First-principles data

Within rev-vdW-DF2, hexagonal SnTa₄C₂As(112̄0) surface (space group P6̄m2) (8.1 Å thick film) is found to have an E_vac − EF of 4.40 eV.